Simulation summary

HfSiO4 in I41/amd, F on O's site next to F on O's site, charge +1, spin 1/2, about C2 symmetry, nucleus: Si with 2 O at 1.63 Å and 2 F at 1.79 Å, with the most spin; hybrid DFT (HSE06) (remark: this charge is never the stable one; the isotropic part lacks core polarization); A_iso(²⁹Si): -1380 MHz; anisotropic ²⁹Si hyperfine constant b (A∥ = a + 2b): -52.8 MHz
diamond cubic Si in Fd-3m, In on Si's site next to interstitial Cr, charge +1, spin 2, about Cs symmetry, nucleus: Si with 3 Si at 2.34 to 2.37 Å, 1 In at 2.58 Å and 1 Cr at 2.85 Å, 2.85 Å from the atom with the most spin; hybrid DFT (HSE06) (remark: the isotropic part lacks core polarization); A_iso(²⁹Si): -5.21 MHz; anisotropic ²⁹Si hyperfine constant b (A∥ = a + 2b): -1.79 MHz
A-type lanthana, nitrogen on the oxygen site complexed with silicon on the lanthanum site, charge +3, spin 1/2, on the O site with 4 La at a mean 2.39 Å, about C1 symmetry, nucleus: Si with 3 O at 1.63 to 1.64 Å and 1 N at 1.82 Å, part of the defect, 1.82 Å from the atom with the most spin; hybrid DFT (HSE06) (remark: the isotropic part lacks core polarization); A_iso(²⁹Si): 25.3 MHz; anisotropic ²⁹Si hyperfine constant b (A∥ = a + 2b): -1.04 MHz
zincblende silicon carbide, aluminum on the silicon site complexed with a missing carbon atom, 3C polytype, charge 0, spin 1/2, about Cs symmetry, nucleus: Si with 4 C at 1.87 to 1.89 Å, 3.02 Å from the atom with the most spin, mean of 2 alike; DD-PBE0 on HSE06 geometries (remark: the isotropic part lacks core polarization); A_iso(²⁹Si): -22.4 MHz; anisotropic ²⁹Si hyperfine constant b (A∥ = a + 2b): -2.06 MHz
β-silicon nitride in #176, boron on the silicon site complexed with antisite silicon on the nitrogen sublattice, charge +1, spin 1/2, on the N site with 3 Si at a mean 1.73 Å, about C1 symmetry, nucleus: Si with 1 N at 1.94 Å, 1 B at 2.17 Å and 2 Si at 2.21 Å, part of the defect and with the most spin; r2SCAN on HSE06 geometries (remark: the isotropic part lacks core polarization); A_iso(²⁹Si): -290 MHz; anisotropic ²⁹Si hyperfine constant b (A∥ = a + 2b): -59.8 MHz
Si2N2O (disilicon dinitride oxide) in #36, carbon on the nitrogen site complexed with carbon on the nitrogen site, charge -1, spin 1/2, about C1 symmetry, nucleus: Si with 1 O at 1.63 Å, 2 N at 1.73 to 1.74 Å and 1 C at 1.78 Å, 1.78 Å from the atom with the most spin; PBEsol on HSE06 geometries (remark: the isotropic part lacks core polarization); A_iso(²⁹Si): 21.2 MHz; anisotropic ²⁹Si hyperfine constant b (A∥ = a + 2b): -1.35 MHz
α-quartz silica in #154, gallium on the silicon site complexed with gallium on the silicon site, charge -1, spin 1/2, about C1 symmetry, nucleus: Si with 4 O at 1.59 to 1.62 Å, 3.99 Å from the atom with the most spin; hybrid DFT (HSE06) (remark: the isotropic part lacks core polarization); A_iso(²⁹Si): 0.53 MHz; anisotropic ²⁹Si hyperfine constant b (A∥ = a + 2b): -0.26 MHz
zircon (ZrSiO4), lanthanum on the zirconium site, charge +1, spin 1, about C1 symmetry, nucleus: Si with 4 O at 1.60 to 1.65 Å, 1.65 Å from the atom with the most spin; r2SCAN on HSE06 geometries (remark: the defect's images may have set the spin's place; the isotropic part lacks core polarization); A_iso(²⁹Si): 12.1 MHz; anisotropic ²⁹Si hyperfine constant b (A∥ = a + 2b): -0.41 MHz